Calculated properties

[r2SCAN+rVV10] a-Ta2O5, reaction Ta-O + H2O → Ta-OH + H-O of one molecule with one Ta-O bond, initial structure without the molecule, one site selected for a low TS, d(Ta–O) = 2.06 Å, ∠Ta–O–Ta = 139°, neighbors: 5 O (attacked Ta), 2 Ta (leaving O) (remark: a learned potential made the glass): Bader charge of the attacked Ta = 2.92 e, Bader charge of the leaving O = -1.13 e